formula  space group  method  remark  alloy formation enthalpy from the Cmmm parent compounds Ag₂FeBr₄ and Na₂FeBr₄ [meV per atom]
NaAgFeBr₄  P2/m  PBEsol+SOC  doubtful: it includes the strain energy of another functional's geometry  9.473